Within DFT (r2SCAN), Mg4Ag5Al (P4/mmm) is found to have a free-carrier plasma energy without interband screening of 7.60 eV, a minimum unscreened plasma energy over polarizations of 7.25 eV, a lowest plasmon frequency of 8.60 eV, a −ε<sub>1</sub>/ε<sub>2</sub> at 633 nm of 0.44, a solar absorptance α<sub>s</sub> (opaque) of 22 % and a light transmittance τ<sub>v</sub> of a 10 nm layer of 16 %.
ZnBi<sub>2</sub>F<sub>11</sub> (Ibam, No. 72) was studied in DFT (r2SCAN), where its free-carrier plasma energy without interband screening equals 2.06 eV, its minimum unscreened plasma energy over polarizations equals 1.41 eV, its lowest plasmon frequency equals 1.43 eV, its width of the transparency window above the plasmon equals 1.01 eV, its solar absorptance α<sub>s</sub> (opaque) equals 76 % and its light transmittance τ<sub>v</sub> of a 10 nm layer equals 93 %.
Ni<sub>3</sub>Dy<sub>2</sub>B<sub>6</sub> (Cmmm, No. 65) was studied in DFT (r2SCAN), where its free-carrier plasma energy without interband screening equals 3.31 eV, its minimum unscreened plasma energy over polarizations equals 2.77 eV, its lowest plasmon frequency equals 18.56 eV, its −ε<sub>1</sub>/ε<sub>2</sub> at 633 nm equals 0.29, its solar absorptance α<sub>s</sub> (opaque) equals 43 % and its light transmittance τ<sub>v</sub> of a 10 nm layer equals 30 %.
Y4SnSb3 (Pm-3m) was studied in r2SCAN+rVV10, where its free-carrier plasma energy without interband screening equals 3.17 eV, its lowest plasmon frequency equals 14.72 eV, its solar absorptance α<sub>s</sub> (opaque) equals 59 %, its light transmittance τ<sub>v</sub> of a 10 nm layer equals 45 % and its absorptive part ε<sub>2</sub> of the interband dielectric function averaged from 800 to 2500 nm equals 17.